We ran r2SCAN meta-GGA on CsF6HHg(31-1) (space group Cm, no. 8) and found that its surface energy γ is 0.15 J m-2. We ran r2SCAN meta-GGA on the (001) surface of La5GaSn2 (space group I4/mcm) and found that its surface energy γ is 0.80 J m-2. We ran r2SCAN meta-GGA on GeLaSc(001) (space group I4/mmm, no. 139) and found that its surface energy γ is 0.63 J m-2. When PuSb3(110) (space group C2/m, no. 12) is calculated with r2SCAN meta-GGA, the surface energy γ is 0.33 J m-2. When A15 SiV3(111) (space group Pm-3n, no. 223) is calculated with r2SCAN meta-GGA, the surface energy γ is 2.60 J m-2. We ran r²SCAN+rVV10 on Sc4SeTe4(31-2) (space group C2/m, no. 12) and found that its surface energy γ is 0.53 J m-2. We ran r2SCAN meta-GGA on Al2InNi5(010) (space group Cmmm, no. 65) (no spin) and found that its surface energy γ is 1.68 J m-2. We ran r2SCAN meta-GGA on perovskite DyO3Rh(210) and found that its surface energy γ is 2.08 J m-2. When antiperovskite AlLa3N(100) (space group Pm-3m, no. 221) is calculated with r²SCAN+rVV10, the surface energy γ is 1.02 J m-2. We ran r2SCAN meta-GGA on AgPt4(231) (space group I4/m, no. 87) and found that its surface energy γ is 1.65 J m-2. When the (100) surface of BaV4O9 (space group P2/c) is calculated with r²SCAN+U, the surface energy γ is 0.54 J m-2. When O4TiZr(010) (space group P2/c, no. 13) is calculated with r2SCAN meta-GGA, the surface energy γ is 0.74 J m-2. We ran r2SCAN meta-GGA on the (10-1) surface of K8Ag8Bi7RhCl40 (space group P-1) and found that its surface energy γ is 0.10 J m-2. We ran r²SCAN+rVV10 on C3S2(100) (space group Cmce, no. 64) and found that its surface energy γ is 0.11 J m-2. When Al2CoHf6(21-30) (space group P-62m, no. 189) (no spin) is calculated with r2SCAN meta-GGA, the surface energy γ is 2.05 J m-2. When double perovskite CuO6Sr2Te(101) is calculated with r²SCAN+U (remark: perhaps lowered by a distortion), the surface energy γ is 1.05 J m-2. We ran r2SCAN meta-GGA on cubic antiperovskite Ba3NSb(110) (space group Pm-3m, no. 221) and found that its surface energy γ is 0.43 J m-2. We ran r2SCAN meta-GGA on CsCl-type InLa(321) (space group Pm-3m, no. 221) and found that its surface energy γ is 0.88 J m-2. We ran r2SCAN meta-GGA on the (311) surface of MoAlGe (space group F222) and found that its surface energy γ is 1.87 J m-2. We ran r2SCAN meta-GGA on the (221) surface of RuO4 (space group P-43n) and found that its surface energy γ is 0.07 J m-2. When O6Sc5(131) (space group C2/m, no. 12) is calculated with r²SCAN+rVV10, the surface energy γ is 1.34 J m-2. We ran r2SCAN meta-GGA on Ni4Si(231) (space group I4/m, no. 87) (no spin) and found that its surface energy γ is 2.23 J m-2. When the (01-18) surface of PbSnTe2 (space group R-3m) is calculated with r²SCAN+rVV10, the surface energy γ is 0.42 J m-2. We ran r²SCAN+rVV10 on CsCl-type AlIr(210) and found that its surface energy γ is 2.70 J m-2.